srilankite ZrTi2O6: calculated and measured properties

Density: measured: 4.77 g/cm³ (srilankite) | calculated: hybrid DFT (HSE06) 5 g/cm³; DFT (r2SCAN) 4.95 g/cm³; r²SCAN+U 4.94 g/cm³